Task: estimate the r2SCAN+rVV10 result for the band of the rock of CH3 bonded to In (the lower in wavenumber of 2 such; 2 modes per cell) at the reacting site after the step Hf-O-H* + InMe3 → Hf-O-InMe2* + CH4 (earlier: HfCl4 binds at O-H and loses Cl as HCl, then H2O replaces the grafted group's Cl with OH, releasing HCl (three times)) on α-cristobalite SiO2(101) with 4.9 single silanols per nm² (1.6 nm² cell) (remark: such values missed their lab check in r2SCAN+rVV10; the product may have lower forms; less sure, as it couples to atoms that were held).
Answer: harmonic wavenumber (intensity-weighted mean) 692 cm-1 and harmonic wavenumber with D in place of H 522 cm-1